First-principles data

compound, symmetry, functional, average atomic volume at the MLIP-relaxed geometry [Å^3/atom], "formation energy (MLIP relaxation, no DFT) [eV per atom]", energy above hull after MLIP-only relaxation [meV per atom]
ZrTeI2, C2/m, "the learned potential PET-MAD, at its own relaxed structure and not DFT's", 38.19, -1.069, 19
intermetallic LiTbHg5, #119, "a learned potential, which relaxed it where DFT didn't", 20.96, -0.350, 63